r2SCAN+rVV10 predicts that Cs2BaCdSb2 in Pmc21 has a mass density of 5.39 g/cm3, an E_hull (compound itself excluded from the hull) of -6 meV atom⁻¹ and a cohesive energy (E_coh) of 2.58 eV per atom.

r2SCAN gives hexagonal samarium vanadate (SmVO4) in P6222 a mass density of 4.41 g/cm3 and an E_hull (compound itself excluded from the hull) of 116 meV atom⁻¹.

r2SCAN gives Li2Ta2CN2 in R-3m a mass density of 10.08 g/cm3, an E_hull (compound itself excluded from the hull) of 45 meV atom⁻¹, a cohesive energy (E_coh) of 6.14 eV per atom and a total density of states (TDOS) at EF of 0.16 per eV per atom.

r2SCAN predicts that CO2 in Pa-3 has a mass density of 1.68 g/cm3, an E_hull (compound itself excluded from the hull) of -216 meV atom⁻¹ and a cohesive energy (E_coh) of 5.80 eV per atom. In the lab, it shows a density of 1560 kg/m³ (dry ice).

r2SCAN+rVV10 predicts that monoclinic NaV2O4 in P2/c has a mass density of 3.87 g/cm3, an E_hull (compound itself excluded from the hull) of 70 meV atom⁻¹, a cohesive energy (E_coh) of 5.75 eV per atom and a total density of states (TDOS) at EF of 0.26 per eV per atom.

r2SCAN+U predicts that Cs2V4O9 in I-42d has a mass density of 4.03 g/cm3.

r2SCAN gives monoclinic Pb2CuMoO6 in C2/c a mass density of 6.35 g/cm3 and a cohesive energy (E_coh) of 4.74 eV per atom.

PBE gives Li2AlSi in F-43m a mass density of 1.89 g/cm3, an E_hull (compound itself excluded from the hull) of 161 meV atom⁻¹, a cohesive energy (E_coh) of 2.87 eV per atom and a total density of states (TDOS) at EF of 0.59 per eV per atom.

r2SCAN+rVV10 gives K4CrAgP3 in P21/m a mass density of 2.80 g/cm3, an E_hull (compound itself excluded from the hull) of 36 meV atom⁻¹ and a cohesive energy (E_coh) of 2.80 eV per atom.

r2SCAN gives CrS in Fm-3m a mass density of 4.33 g/cm3, a cohesive energy (E_coh) of 4.11 eV per atom and a total density of states (TDOS) at EF of 0.375 per eV per atom. When CrS (phase not stated) is measured, the density is 4.09 g/cm³ and the cohesive energy is 824 kJ/mol (heats of formation).

r2SCAN+rVV10 predicts that CsBiS2 in R-3m has a mass density of 5.60 g/cm3, an E_hull (compound itself excluded from the hull) of -27 meV atom⁻¹ and a cohesive energy (E_coh) of 3.30 eV per atom.

r2SCAN+U predicts that orthorhombic ytterbium chromite (YbCrO3) in Pnma has a mass density of 8.48 g/cm3 and an E_hull (compound itself excluded from the hull) of -31 meV atom⁻¹.

r2SCAN predicts that rhombohedral NaAlS2 in R-3m has a mass density of 2.66 g/cm3, an E_hull (compound itself excluded from the hull) of 41 meV atom⁻¹ and a cohesive energy (E_coh) of 4.02 eV per atom.

r2SCAN predicts that trigonal cesium trivanadate (CsV3O8) in P-3m1 has a mass density of 3.29 g/cm3, an E_hull (compound itself excluded from the hull) of 55 meV atom⁻¹ and a cohesive energy (E_coh) of 5.60 eV per atom.

r2SCAN+rVV10 predicts that tetragonal PdBi2 in I4/mmm has a mass density of 11.79 g/cm3, an E_hull (compound itself excluded from the hull) of 40 meV atom⁻¹, a cohesive energy (E_coh) of 3.35 eV per atom and a total density of states (TDOS) at EF of 0.42 per eV per atom. When it is measured, the density is 11.87 g/cm³ (β, X-ray density).

r2SCAN+rVV10 gives triclinic BaCrO3Cl2 in P1 a mass density of 3.50 g/cm3, an E_hull (compound itself excluded from the hull) of 69 meV atom⁻¹ and a cohesive energy (E_coh) of 4.67 eV per atom.

r2SCAN predicts that Li3PS4 in Pmc21 has a mass density of 1.91 g/cm3, an E_hull (compound itself excluded from the hull) of 6 meV atom⁻¹ and a cohesive energy (E_coh) of 3.57 eV per atom.

PBE predicts that orthorhombic K3PdAs in Cmcm has a mass density of 2.96 g/cm3, an E_hull (compound itself excluded from the hull) of 24 meV atom⁻¹, a cohesive energy (E_coh) of 2.11 eV per atom and a total density of states (TDOS) at EF of 0.27 per eV per atom.

r2SCAN+rVV10 predicts that orthorhombic Al3PS3 in Pmn21 has a mass density of 2.31 g/cm3, an E_hull (compound itself excluded from the hull) of 26 meV atom⁻¹ and a cohesive energy (E_coh) of 4.51 eV per atom.

r2SCAN gives defect chalcopyrite HgGa2Te4 in I-4 a mass density of 6.17 g/cm3, an E_hull (compound itself excluded from the hull) of -22 meV atom⁻¹ and a cohesive energy (E_coh) of 2.55 eV per atom. In experiments on HgGa2Te4 (I-4), the density is 6.42 g/cm³ (tetragonal defect chalcopyrite type, directly measured density).

r2SCAN predicts that ZrTiCr4 in P63mc has a mass density of 6.74 g/cm3, an E_hull (compound itself excluded from the hull) of 165 meV atom⁻¹, a cohesive energy (E_coh) of 3.89 eV per atom and a total density of states (TDOS) at EF of 0.54 per eV per atom.

r2SCAN gives tetragonal Cs2La9S9 in I4/mmm a mass density of 4.81 g/cm3, an E_hull (compound itself excluded from the hull) of 61 meV atom⁻¹, a cohesive energy (E_coh) of 5.30 eV per atom and a total density of states (TDOS) at EF of 0.62 per eV per atom.

vdW-DF-cx gives monoclinic SbAsP2Se6 in Cm (without spin polarization) a mass density of 5.21 g/cm3.

r2SCAN+U predicts that monoclinic LiFe2F6 in C2 has a mass density of 3.78 g/cm3 and an E_hull (compound itself excluded from the hull) of 37 meV atom⁻¹.

r2SCAN predicts that LuIrGa in Pnma (no spin) has a mass density of 13.35 g/cm3, a cohesive energy (E_coh) of 5.72 eV per atom and a total density of states (TDOS) at EF of 0.484 per eV per atom.

r2SCAN gives monoclinic CoHBO3 in Cc a mass density of 3.77 g/cm3 and a cohesive energy (E_coh) of 5.33 eV per atom.

r2SCAN+rVV10 gives montroydite (HgO) in Pnma a mass density of 11.22 g/cm3 and a cohesive energy (E_coh) of 2.24 eV per atom. In the lab, it shows a density of 11.14 g/cm³ (293 K, red form) and a cohesive energy of 401.32 kJ/mol (298 K).

r2SCAN gives r-TiAl2 (without spin polarization) a mass density of 3.59 g/cm3, a cohesive energy (E_coh) of 4.43 eV per atom and a total density of states (TDOS) at EF of 0.327 per eV per atom. When TiAl2 (I41/amd) is measured, the density is 3.512 g/cm³ (X-ray density).

r2SCAN+rVV10 predicts that manganite (manganese oxyhydroxide) has a mass density of 4.39 g/cm3, an E_hull (compound itself excluded from the hull) of -28 meV atom⁻¹ and a cohesive energy (E_coh) of 4.63 eV per atom. Measurements on it find a density of 4.38 g/cm³ (manganite, single crystal, calculated from X-ray cell).

r2SCAN predicts that monoclinic Li3Ni4CoO8 in C2/m has a mass density of 5.44 g/cm3, an E_hull (compound itself excluded from the hull) of 9 meV atom⁻¹, a cohesive energy (E_coh) of 4.68 eV per atom and a total density of states (TDOS) at EF of 0.11 per eV per atom.

r2SCAN predicts that Ac2AgSn in Fm-3m has a mass density of 8.60 g/cm3 and a cohesive energy (E_coh) of 3.82 eV per atom.

r2SCAN gives orthorhombic Li2GeWO6 in Pnn2 a mass density of 6.03 g/cm3 and a cohesive energy (E_coh) of 5.39 eV per atom.